First-principles data

Task: estimate the GGA-PBEsol result for monoclinic LaPb2TaO6 (space group No. 12) ((001) in-plane biaxial strain of -1.5%).
Answer: average electron effective mass 0.36 m_0

Task: estimate the PBE+D3(BJ) result for monoclinic WMo2S4Se2 (space group No. 8) (under uniaxial strain of -0.75% in the [010] direction) (remark: doubtful).
Answer: average electron effective mass 0.56 m_0

Task: estimate the mBJ result for orthorhombic ordered Na0.25Li0.75H (space group No. 47) (ε_biax = +1.5% in the (100) plane, all other strains zero).
Answer: average electron effective mass 0.54 m_0

Task: estimate the GGA-PBEsol result for orthorhombic MgSc2SnO6 (space group No. 44).
Answer: average electron effective mass 0.40 m_0

Task: estimate the GGA-PBE result for vacancy-ordered double perovskite cesium hexachlorotellurate(IV).
Answer: average electron effective mass 0.74 m_0

Task: estimate the r2SCAN+D3(BJ)-ATM result for rhombohedral Sc3GaO6 (space group No. 146) (remark: doubtful).
Answer: average electron effective mass 0.90 m_0

Task: estimate the LDA result for tetragonal ordered MgSe0.8Te0.2 (space group No. 119).
Answer: average electron effective mass 0.18 m_0

Task: estimate the MS2 result for orthorhombic ordered CsPbCl1.5Br1.5 (space group No. 25) (remark: doubtful: the result may have an error that comes from the set-up or the analysis).
Answer: average electron effective mass 0.25 m_0

Task: estimate the GGA-PBEsol result for tetragonal Cs2SrV4O12 (space group No. 123).
Answer: average electron effective mass 2.20 m_0

Q: What does GGA-PBEsol give for tetragonal CaPbHf2O6 (space group No. 123) (lattice parameters set to SrPbHf2O6 values) (remark: doubtful)?
A: The average electron effective mass is 0.46 m_0.

Q: What does LAK give for tetragonal Li2SnWO6 (space group No. 83) (10 GPa) (remark: doubtful)?
A: The average electron effective mass is 1.62 m_0.

Task: estimate the GGA-PBEsol result for tetragonal ordered Hf0.25Zr0.5Ti0.25O2 (space group No. 121).
Answer: average electron effective mass 2.89 m_0

Task: estimate the GGA-PBEsol result for trigonal Al3As2Sb (space group No. 156) ((10-10) in-plane biaxial strain of +0.5%) (remark: doubtful).
Answer: average electron effective mass 0.10 m_0

Task: estimate the GLLB-SC result for beta-tridymite SiO2 (space group P63/mmc).
Answer: average electron effective mass 0.62 m_0
Experimentally, SiO2 (amorphous) has an electron mass of 0.5 m_e (film, tunnelling effective mass, thermally grown thin oxide, Fowler-Nordheim tunnelling).

Q: What does revPBE+D3 give for rhombohedral BiSb3S6 (space group No. 160) (remark: doubtful: the gap is so narrow that the bands may be inverted)?
A: The average electron effective mass is 0.19 m_0.

Q: What does GLLB-SC give for T2-MgAl2C2 (space group No. 164) ((11-20) in-plane biaxial strain of -2.4%) (remark: doubtful: the k-points may have missed a band edge, or a crossing of bands)?
A: The average electron effective mass is 0.42 m_0.